Computed values

[B2GP-PLYP-D3(BJ)//ωB97X-D3(BJ)] FeI(CO)⁻ + CO⁺ ion-pair channel of gas-phase FeI(CO)2 under electron impact (remark: not checked against measurements): thermochemical threshold energy at 0 K = 13.54 eV
[r²SCAN-D4//ωB97X-D3(BJ)] electron-impact ion-pair formation from gas-phase RuOCl giving RuCl⁺ and O⁻ (remark: not checked against measurements; a ground state's spin is unsure): thermochemical threshold energy at 0 K = 11.76 eV